Simulation summary

Task: estimate the PBEsol + dilute-defect thermodynamics result for interstitial Re in Al6Re [Cmcm] (Re-Al dumbbell on Al's site, oriented about ⟨-112⟩) (remark: not checked against measurements).
Answer: Arrhenius formation energy at 300 °C at exact stoichiometry 2.75 eV, apparent defect formation energy at 300 °C, 0.2 at.% excess Al 3.83 eV and apparent defect formation energy at 300 °C, 0.2 at.% excess Re 1.20 eV

Task: estimate the RPBE + dilute-defect thermodynamics result for a cobalt self-interstitial in cobalt disilicide (CoSi$_2$) [#225] (lowest-energy non-dumbbell interstitial found, in an open site) (remark: not checked against measurements).
Answer: Arrhenius formation energy at 300 °C at exact stoichiometry 0.61 eV, apparent defect formation energy at 300 °C, 0.2 at.% excess Co 0.00 eV and apparent defect formation energy at 300 °C, 0.2 at.% excess Si 0.97 eV

Task: estimate the PBEsol + dilute-defect thermodynamics result for a silicon self-interstitial in titanium monosilicide (TiSi) [#62] (lowest-energy non-dumbbell interstitial found, in an open site) (remark: not checked against measurements).
Answer: Arrhenius formation energy at 300 °C at exact stoichiometry 4.16 eV, apparent defect formation energy at 300 °C, 0.2 at.% excess Si 2.48 eV and apparent defect formation energy at 300 °C, 0.2 at.% excess Ti 5.83 eV

Task: estimate the PBEsol + dilute-defect thermodynamics result for an aluminum antisite on the copper site in copper dialuminide (CuAl$_2$) [#140] (remark: not checked against measurements).
Answer: Arrhenius formation energy at 300 °C at exact stoichiometry 0.68 eV, apparent defect formation energy at 300 °C, 0.2 at.% excess Al 0.00 eV and apparent defect formation energy at 300 °C, 0.2 at.% excess Cu 1.37 eV

Q: What does r2SCAN + dilute-defect thermodynamics give for interstitial Al in Zr4Al3 [P6/mmm] (Al-Zr dumbbell on Zr's site, oriented about ⟨120⟩) (remark: not checked against measurements; uses lower magnetic states in which it wasn't relaxed)?
A: The Arrhenius formation energy at 300 °C at exact stoichiometry is 4.30 eV, the apparent defect formation energy at 300 °C, 0.2 at.% excess Al is 3.39 eV and the apparent defect formation energy at 300 °C, 0.2 at.% excess Zr is 5.21 eV.

Task: estimate the r2SCAN + dilute-defect thermodynamics result for a platinum self-interstitial in Pt$_2$Al$_3$ intermetallic [#164] (lowest-energy non-dumbbell interstitial found, in an open site) (remark: not checked against measurements).
Answer: Arrhenius formation energy at 300 °C at exact stoichiometry 1.48 eV, apparent defect formation energy at 300 °C, 0.2 at.% excess Al 2.59 eV and apparent defect formation energy at 300 °C, 0.2 at.% excess Pt 0.00 eV

Q: What does PBEsol + dilute-defect thermodynamics give for an aluminum vacancy defect in Al$_3$Y intermetallic [#194] (remark: the same calculation in r2SCAN missed its lab check on diffusion in compounds)?
A: The Arrhenius formation energy at 300 °C at exact stoichiometry is 1.60 eV, the apparent defect formation energy at 300 °C, 0.2 at.% excess Al is 2.00 eV and the apparent defect formation energy at 300 °C, 0.2 at.% excess Y is 0.97 eV.

Task: estimate the r2SCAN + dilute-defect thermodynamics result for Ni on Si's site in Ni3Si [Pm-3m] (remark: not checked against measurements; uses lower magnetic states in which it wasn't relaxed).
Answer: Arrhenius formation energy at 300 °C at exact stoichiometry 0.99 eV, apparent defect formation energy at 300 °C, 0.2 at.% excess Ni 0.00 eV and apparent defect formation energy at 300 °C, 0.2 at.% excess Si 1.99 eV

Q: What does r2SCAN + dilute-defect thermodynamics give for Al vacancy in Al3V [I4/mmm] (site of multiplicity 2 and symmetry 4/mmm, D022 structure) (remark: this method missed its lab check on diffusion in compounds; uses lower magnetic states in which it wasn't relaxed)?
A: The Arrhenius formation energy at 300 °C at exact stoichiometry is 1.96 eV, the apparent defect formation energy at 300 °C, 0.2 at.% excess Al is 2.42 eV and the apparent defect formation energy at 300 °C, 0.2 at.% excess V is 1.62 eV.

Q: What does r2SCAN + dilute-defect thermodynamics give for an osmium vacancy defect in OsAl intermetallic [#221] (remark: this method missed its lab check on diffusion in compounds; uses lower magnetic states in which it wasn't relaxed)?
A: The Arrhenius formation energy at 300 °C at exact stoichiometry is 1.49 eV, the apparent defect formation energy at 300 °C, 0.2 at.% excess Al is 0.99 eV and the apparent defect formation energy at 300 °C, 0.2 at.% excess Os is 2.00 eV.

Task: estimate the PBEsol + dilute-defect thermodynamics result for an aluminum vacancy defect in Al$_3$Hf intermetallic [#139] (TiAl3 prototype (D022), site multiplicity 2, site point group 4/mmm) (remark: the same calculation in r2SCAN missed its lab check on diffusion in compounds).
Answer: Arrhenius formation energy at 300 °C at exact stoichiometry 2.24 eV, apparent defect formation energy at 300 °C, 0.2 at.% excess Al 2.73 eV and apparent defect formation energy at 300 °C, 0.2 at.% excess Hf 1.98 eV

Task: estimate the RPBE + dilute-defect thermodynamics result for Ni on Si's site in NiSi [Pnma] (remark: not checked against measurements).
Answer: Arrhenius formation energy at 300 °C at exact stoichiometry 1.56 eV, apparent defect formation energy at 300 °C, 0.2 at.% excess Ni -0.01 eV and apparent defect formation energy at 300 °C, 0.2 at.% excess Si 3.77 eV